Computed values

PBEsol run on 2H-WS2, nearest-neighbor V_W–H_i pair, 2H polytype, at the measured lattice, charge -2, Cs symmetry, local vibrational mode: the 2nd highest of 3, a bend or wag of H across its bond to S finished: harmonic wavenumber = 666 cm-1
LC-ωPBE-D3(BJ)/SMD//B3LYP-D4 run on TaO(OH)2-NHTaO(OH)2 + HF reaction in water (Ta–N cleavage, cluster model of an oxidized Ta nitride surface), explicit solvation by 3 further H2O, 1 mol dm⁻³ etchant, mechanism in which the metal first coordinates the new ligand (remark: this method missed its lab check; the change with temperature is unreliable; the metal has fewer neighbors than in many solids, so may react far more easily than its film; the metal may hold too few waters; ωB97M-V's barriers on metals are below measured ones; forms with a further bridge, which can be much lower, were left out) finished: log10 of the Eyring rate per bond in s⁻¹ (80 °C, 1 mol/L of etchant) = 4.3
r2SCAN+rVV10//rev-vdW-DF2 run on reaction Mo(N(CH3)2)2* → Mo(N(CH3)2)* + N(CH3)2* on Si-terminated Mo5Si3(110) (remark: this method puts whole depositions too far uphill) finished: reaction energy (each species adsorbed separately) = -0.46 eV
PBEsol on HSE06 geometries run on 4H-SiC (space group P63mc), Mg on Si's site next to interstitial F, 4H polytype, charge +1, spin 1, on the quasi-cubic site of Si, about Cs symmetry, nucleus: F with 1 C at 1.45 Å and 1 Mg at 1.78 Å, part of the defect, 2.53 Å from the atom with the most spin finished: net spin on the atom (in its Voronoi cell) = 0.038 electrons